Formula & Symmetry & Case & Functional & Result \\
\hline
Pu$_{3}$Si$_{2}$ & P4/mbm & - & GGA-PBEsol & magnetic moment 3.3 μB per atom \\
Mn$_{4}$AuAl$_{5}$ & P4/mmm & - & TASK & density of states within about 0.2 eV of the Fermi level 0.438 states/eV per atom; spin polarisation near the Fermi level -32.62 %; largest spin moment on one atom 3.287 μB \\
YCoGe$_{2}$ & Cmcm & - & DFT-LDA & density of states within about 0.2 eV of the Fermi level 0.490 states/eV per atom \\
TiNBr & R-3m & +1.5% biaxial strain in (0001), no Poisson relaxation & rev-vdW-DF2 & electron effective mass 1.40 electron masses \\